Simulation summary

ZrPtAl (P-62c, no. 190), r2SCAN-relaxed structure
functional: PBEsol + Boltzmann transport with a constant mean free path
remark: not checked against measurements
transverse orbital magnetoresistance Δρ/ρ at Bλ = 100 T nm (averaged over three axes): 2.2 %
transverse orbital magnetoresistance Δρ/ρ at Bλ = 1000 T nm (averaged over three axes): 72 %
orbital contribution to the longitudinal magnetoresistance at Bλ = 100 T nm, averaged over x, y and z: 1.1 %
orbital contribution to the longitudinal magnetoresistance at Bλ = 1000 T nm, averaged over x, y and z: 24 %

SrCu2Sb2 (P4/nmm, no. 129), r2SCAN-relaxed structure
functional: r2SCAN + Boltzmann transport with a constant mean free path
remark: not checked against measurements
transverse orbital magnetoresistance Δρ/ρ at Bλ = 100 T nm (averaged over three axes): 3.9 %
transverse orbital magnetoresistance Δρ/ρ at Bλ = 1000 T nm (averaged over three axes): 130 %
orbital contribution to the longitudinal magnetoresistance at Bλ = 100 T nm, averaged over x, y and z: 0.56 %
orbital contribution to the longitudinal magnetoresistance at Bλ = 1000 T nm, averaged over x, y and z: 8.4 %

lithium monoboride (LiB) (P63/mmc, no. 194), r2SCAN-relaxed structure
functional: LAK + Boltzmann transport with a constant mean free path
remark: not checked against measurements; the lattice has imaginary phonons at 295 K in one or more functionals
transverse orbital magnetoresistance Δρ/ρ at Bλ = 100 T nm (averaged over three axes): 1.6 %
transverse orbital magnetoresistance Δρ/ρ at Bλ = 1000 T nm (averaged over three axes): 41 %
orbital contribution to the longitudinal magnetoresistance at Bλ = 100 T nm, averaged over x, y and z: 0.93 %
orbital contribution to the longitudinal magnetoresistance at Bλ = 1000 T nm, averaged over x, y and z: 15 %

Li2AuGe (F-43m, no. 216), r2SCAN-relaxed structure
functional: r2SCAN + Boltzmann transport with a constant mean free path
remark: not checked against measurements
transverse orbital magnetoresistance Δρ/ρ at Bλ = 100 T nm (averaged over three axes): 0.64 %
transverse orbital magnetoresistance Δρ/ρ at Bλ = 1000 T nm (averaged over three axes): 20 %
orbital contribution to the longitudinal magnetoresistance at Bλ = 100 T nm, averaged over x, y and z: 0.71 %
orbital contribution to the longitudinal magnetoresistance at Bλ = 1000 T nm, averaged over x, y and z: 18 %

LuCuSn (P63mc, no. 186), r2SCAN-relaxed structure
functional: r2SCAN with spin–orbit coupling + Boltzmann transport with a constant mean free path
remark: not checked against measurements
transverse orbital magnetoresistance Δρ/ρ at Bλ = 100 T nm (averaged over three axes): 0.96 %
transverse orbital magnetoresistance Δρ/ρ at Bλ = 1000 T nm (averaged over three axes): 64 %
orbital contribution to the longitudinal magnetoresistance at Bλ = 100 T nm, averaged over x, y and z: 0.15 %
orbital contribution to the longitudinal magnetoresistance at Bλ = 1000 T nm, averaged over x, y and z: 5.0 %

Lu2Ir3Si5 (Ibam, no. 72), r2SCAN-optimized geometry with lattice parameters c < a < b
functional: LAK + Boltzmann transport with a constant mean free path
remark: not checked against measurements
transverse orbital magnetoresistance Δρ/ρ at Bλ = 100 T nm (averaged over three axes): 4.1 %
transverse orbital magnetoresistance Δρ/ρ at Bλ = 1000 T nm (averaged over three axes): 80 %
orbital contribution to the longitudinal magnetoresistance at Bλ = 100 T nm, averaged over x, y and z: 2.1 %
orbital contribution to the longitudinal magnetoresistance at Bλ = 1000 T nm, averaged over x, y and z: 27 %

LaGeI (P-3m1), r2SCAN structure
functional: r2SCAN with spin–orbit coupling + Boltzmann transport with a constant mean free path
remark: not checked against measurements; without dispersion, so weakly bound layers or chains may lie too far apart
transverse orbital magnetoresistance Δρ/ρ at Bλ = 100 T nm (averaged over three axes): 1.9 %
transverse orbital magnetoresistance Δρ/ρ at Bλ = 1000 T nm (averaged over three axes): 81 %
orbital contribution to the longitudinal magnetoresistance at Bλ = 100 T nm, averaged over x, y and z: 1.0 %
orbital contribution to the longitudinal magnetoresistance at Bλ = 1000 T nm, averaged over x, y and z: 7.6 %

BaPt4Ge12 (Im-3, no. 204), r2SCAN-relaxed structure
functional: r2SCAN with spin–orbit coupling + Boltzmann transport with a constant mean free path
remark: not checked against measurements
transverse orbital magnetoresistance Δρ/ρ at Bλ = 100 T nm (averaged over three axes): 3.5 %
transverse orbital magnetoresistance Δρ/ρ at Bλ = 1000 T nm (averaged over three axes): 94 %
orbital contribution to the longitudinal magnetoresistance at Bλ = 100 T nm, averaged over x, y and z: 1.6 %
orbital contribution to the longitudinal magnetoresistance at Bλ = 1000 T nm, averaged over x, y and z: 31 %

C14 SrMg2, r2SCAN-relaxed structure
functional: r2SCAN + Boltzmann transport with a constant mean free path
remark: not checked against measurements
transverse orbital magnetoresistance Δρ/ρ at Bλ = 100 T nm (averaged over three axes): 5.5 %
transverse orbital magnetoresistance Δρ/ρ at Bλ = 1000 T nm (averaged over three axes): 110 %
orbital contribution to the longitudinal magnetoresistance at Bλ = 100 T nm, averaged over x, y and z: 2.3 %
orbital contribution to the longitudinal magnetoresistance at Bλ = 1000 T nm, averaged over x, y and z: 26 %

Zintl phase sodium thallide, r2SCAN-relaxed structure
functional: PBEsol + Boltzmann transport with a constant mean free path
remark: not checked against measurements; the lattice has imaginary phonons at 295 K in one or more functionals
transverse orbital magnetoresistance Δρ/ρ at Bλ = 100 T nm (averaged over three axes): 3.0 %
transverse orbital magnetoresistance Δρ/ρ at Bλ = 1000 T nm (averaged over three axes): 84 %
orbital contribution to the longitudinal magnetoresistance at Bλ = 100 T nm, averaged over x, y and z: 1.9 %
orbital contribution to the longitudinal magnetoresistance at Bλ = 1000 T nm, averaged over x, y and z: 38 %

L12 ZrRh3, r2SCAN-relaxed structure
functional: HSE06 + Boltzmann transport with a constant mean free path
remark: not checked against measurements
transverse orbital magnetoresistance Δρ/ρ at Bλ = 100 T nm (averaged over three axes): 0.30 %
transverse orbital magnetoresistance Δρ/ρ at Bλ = 1000 T nm (averaged over three axes): 17 %
orbital contribution to the longitudinal magnetoresistance at Bλ = 100 T nm, averaged over x, y and z: 0.16 %
orbital contribution to the longitudinal magnetoresistance at Bλ = 1000 T nm, averaged over x, y and z: 4.5 %

ZrB12 (Fm-3m), r2SCAN structure
functional: r2SCAN with spin–orbit coupling + Boltzmann transport with a constant mean free path
remark: not checked against measurements
transverse orbital magnetoresistance Δρ/ρ at Bλ = 100 T nm (averaged over three axes): 0.26 %
transverse orbital magnetoresistance Δρ/ρ at Bλ = 1000 T nm (averaged over three axes): 12 %
orbital contribution to the longitudinal magnetoresistance at Bλ = 100 T nm, averaged over x, y and z: 0.13 %
orbital contribution to the longitudinal magnetoresistance at Bλ = 1000 T nm, averaged over x, y and z: 5.3 %

SrPd2As2 (I4/mmm, no. 139), r2SCAN-relaxed structure
functional: PBEsol + Boltzmann transport with a constant mean free path
remark: not checked against measurements
transverse orbital magnetoresistance Δρ/ρ at Bλ = 100 T nm (averaged over three axes): 0.65 %
transverse orbital magnetoresistance Δρ/ρ at Bλ = 1000 T nm (averaged over three axes): 20 %
orbital contribution to the longitudinal magnetoresistance at Bλ = 100 T nm, averaged over x, y and z: 0.22 %
orbital contribution to the longitudinal magnetoresistance at Bλ = 1000 T nm, averaged over x, y and z: 8.3 %

MnP-type palladium monogermanide (Pnma, no. 62), geometry optimized at the r²SCAN level, axis convention b < a < c
functional: PBEsol + Boltzmann transport with a constant mean free path
remark: not checked against measurements
transverse orbital magnetoresistance Δρ/ρ at Bλ = 100 T nm (averaged over three axes): 1.3 %
transverse orbital magnetoresistance Δρ/ρ at Bλ = 1000 T nm (averaged over three axes): 32 %
orbital contribution to the longitudinal magnetoresistance at Bλ = 100 T nm, averaged over x, y and z: 0.61 %
orbital contribution to the longitudinal magnetoresistance at Bλ = 1000 T nm, averaged over x, y and z: 11 %

weberite-type Ag2Te2O7, geometry optimized at the r²SCAN level, axis convention a < c < b
functional: PBEsol + Boltzmann transport with a constant mean free path
remark: not checked against measurements; it has a gap, or nearly one, in some functional, so may be no metal
transverse orbital magnetoresistance Δρ/ρ at Bλ = 100 T nm (averaged over three axes): 2.5 %
transverse orbital magnetoresistance Δρ/ρ at Bλ = 1000 T nm (averaged over three axes): 70 %
orbital contribution to the longitudinal magnetoresistance at Bλ = 100 T nm, averaged over x, y and z: 0.97 %
orbital contribution to the longitudinal magnetoresistance at Bλ = 1000 T nm, averaged over x, y and z: 11 %

Ca2Cu2Ga (Immm, no. 71), r2SCAN-relaxed structure, a < b < c
functional: LAK + Boltzmann transport with a constant mean free path
remark: not checked against measurements
transverse orbital magnetoresistance Δρ/ρ at Bλ = 100 T nm (averaged over three axes): 1.7 %
transverse orbital magnetoresistance Δρ/ρ at Bλ = 1000 T nm (averaged over three axes): 51 %
orbital contribution to the longitudinal magnetoresistance at Bλ = 100 T nm, averaged over x, y and z: 0.83 %
orbital contribution to the longitudinal magnetoresistance at Bλ = 1000 T nm, averaged over x, y and z: 18 %